Calculations on a (11-20) slab of ordered Ga0.5Al1.5NP [P3m1] (film thickness 5.2 Å) with HISS yield an ionization potential (IP) of 6.18 eV.
Calculations on a (110) slab of NbCoGe [F-43m] (film thickness 18.0 Å) with HISS yield an ionization potential (IP) of 4.49 eV.
With HSE, we obtain for a (001) film of Lu2ZrO5 (about 11 Å thick (on the ordered crystal's own axes), with La for the outermost Lu) an ionization potential (IP) of 3.84 eV.
With TASK, we obtain for the (100) surface of KNa2P [Pmmn] (4.9 Å film) an ionization potential (IP) of 1.89 eV.
Calculations on a (110) slab of Al3PAs2 [Cmc2_1] (film thickness 11.9 Å) with HSE yield an ionization potential (IP) of 6.00 eV.
Calculations on a two-dimensional crystal of Pd3V2S8 [P-3m1] (1L) with rVV10 yield an ionization potential (IP) of 6.95 eV.
Calculations on the (100) surface of YBiSe [P4/nmm] (4.2 Å film) with TASK yield an ionization potential (IP) of 4.75 eV.
Calculations on a (110) slab of MgSnN2 [I-42d] (film thickness 5.1 Å) with MS1 yield an ionization potential (IP) of 4.91 eV.
With LDA, we obtain for a (11-20) slab of ordered In0.2Ga0.2Al0.6Sb [R3m] (film thickness 8.8 Å) an ionization potential (IP) of 4.96 eV.
With HSE, we obtain for a (010) slab of ordered Hg0.4Zn0.6S0.8Se0.2 [Cm] (film thickness 5.9 Å) an ionization potential (IP) of 6.39 eV.
Calculations on a (100) slab of CsNaPo [P4/nmm] (film thickness 5.4 Å) with HSEsol yield an ionization potential (IP) of 3.42 eV.
With optPBE-vdW, we obtain for a two-dimensional crystal of Sn4PtS5Se5 [Cm] (1L) (remark: doubtful) an ionization potential (IP) of 6.13 eV.